{"formula": "CaPd2As", "sg": "Pnma", "xc": "r2SCAN", "shear modulus [GPa]": 32, "Young's modulus [GPa]": 86}
{"formula": "Y4AuTe3", "sg": "R-3m", "xc": "r2SCAN+rVV10", "shear modulus [GPa]": 32, "Young's modulus [GPa]": 82}